According to r2SCAN+rVV10, rhodium tribromide (RhBr₃) [C2/m] has a calculated direct band gap of 1.554 eV.

According to EAM (force field), Au₆MgAl [Fm3̄m] has a lowest optical-branch frequency at the BZ center (negative for an imaginary mode) of 36.88 cm^-1.

At the PBEsol level, AuAlSeS [P1̄] (remark: doubtful) shows a static εr of 14.1.

According to r2SCAN, TiMoN₂ [Amm2] (on the lattice of WMoN2) (remark: doubtful) has a ρ(300 K) of 42.2 micro-ohm cm.

According to PBEsol, Ga2SiTe [I-42d] (+2% uniaxial strain along [001]) has a strain energy per atom of 2.041 meV per atom and an applied uniaxial stress (σ > 0 for tension) of 1.305 GPa.

At the WC level, Rb2PdF3Cl [Amm2] (remark: doubtful: it includes the strain energy of another functional's geometry) shows an E_f of -1.95 eV/atom.

According to r2SCAN, Ta2Nb3V [R-3m] (remark: without LO-TO splitting) has a highest optical phonon frequency at Γ of 360 cm^-1.

At the r2SCAN level, ordered Sn₀.₂₅Si₀.₇₅ [R3̄m] shows an a of 4.046 angstrom, a unit-cell parameter c of 39.84 angstrom, a density of 3.580 g cm⁻³, an average distance from each atom to its closest neighbor of 2.416 angstrom, a minimum distance from Si to its nearest neighbors of 2.346 angstrom and a maximum first-shell bond length around silicon of 2.605 angstrom.

At the PBEsol level, ordered CaAuAs₀.₅P₀.₅ [C2/m] shows a bulk modulus B of 74 GPa.

According to PBEsol, MgRhCu2 [P4/mmm] has a lowest optical-branch frequency at the BZ center (negative for an imaginary mode) of 168.0 cm^-1, a basal-plane ρe-ph at 300 K of 7.199 micro-ohm cm, an e-ph resistivity at 300 K (I ∥ c) of 8.794 micro-ohm cm, an EPC constant λ of 0.192 and a conduction-electron mean free path at 300 K of 13.29 nm.

At the HSE06 level, ordered Sr₀.₅Ca₀.₅W₀.₅Mo₀.₅O₄ [I4̄] shows a volume per atom of 14.0 Å^3/atom.

According to MACE-MPA-0 (machine-learned potential), TeSe₃O [P1] has a lowest optical-branch frequency at the BZ center (negative for an imaginary mode) of 26.44 cm^-1.